RPBE on rescaled r2SCAN geometries run on molybdenum (space group Im3̄m, cubic), decohesion at a (100) layer of lithium atoms substituting for molybdenum, Γ_Li = 2.52 nm⁻² (1 per 4 primitive 2D cells), cell charge q = 0, cleaved between atomic planes spaced by 1.58 Å (remark: the same calculation in r2SCAN missed its lab check; may be of another magnetic state) finished: E_seg per Li atom (bulk → relaxed cleavage surface, negative values weaken cohesion) = -2.29 eV, relative shift of the relaxed separation work from the pure-crystal value = -15.3 %